[PBEsol on HSE06 geometries] nitrided SiO2 on Si(110), Si dangling bond (backed by three Si, a centre of the Pb family) (charge -1; 0.4 Å into the Si from the interface; nearest its centre are Si at 0.0 Å, Si at 2.3 Å and Si at 2.3 Å) in a stack (remark: atoms' shifts narrowly missed their lab check; one small model of the interface): O 1s ΔBE due to the defect (initial state, single atom, r = 3.6 Å from the defect centre) = -0.33 eV, change in Si 2p binding energy on introducing the defect (initial-state model, 3-atom average at 3.8 Å from the defect centre) = -0.37 eV, O 1s ΔBE due to the defect (initial state, single atom, r = 3.9 Å from the defect centre) = -0.41 eV, Si 2p ΔBE due to the defect (initial state, single atom, r = 4.0 Å from the defect centre) = -0.38 eV, change in O 1s binding energy on introducing the defect (initial-state model, 3-atom average at 4.1 Å from the defect centre) = -0.32 eV, change in Si 2p binding energy on introducing the defect (initial-state model, 2-atom average at 4.1 Å from the defect centre) = -0.41 eV
[PBEsol on HSE06 geometries] a-HfO₂ on a-SiO₂, O vacancy with added F (charge -1; 1.6 Å into the amorphous HfO2 from the interface; nearest its centre are F at 0.0 Å, Hf at 2.1 Å and Hf at 2.2 Å) in a stack (remark: atoms' shifts narrowly missed their lab check; one small model of the interface; includes a wider rearrangement of the stack; atoms move off their sites): O 1s ΔBE due to the defect (initial state, single atom, r = 3.5 Å from the defect centre) = -0.50 eV, Si 2p ΔBE due to the defect (initial state, single atom, r = 3.6 Å from the defect centre) = -0.83 eV, O 1s ΔBE due to the defect (initial state, single atom, r = 3.6 Å from the defect centre) = -0.37 eV, O 1s ΔBE due to the defect (initial state, single atom, r = 3.9 Å from the defect centre) = -0.38 eV